Computed values

Within r2SCAN on HSE06 geometries, the (Zn_Al–Ga_Al) defect complex in aluminum nitride (charge +1, spin 1, about Cs symmetry, nucleus: N with 2 Al at 1.90 Å, 1 Ga at 1.98 Å and 1 Zn at 2.11 Å, 3.25 Å from the atom with the most spin) is found to have a ¹⁴N nuclear quadrupole coupling constant of 4.04 MHz and a ∫(ρ↑ − ρ↓) dV over the atom's Voronoi cell of 0.485 electrons.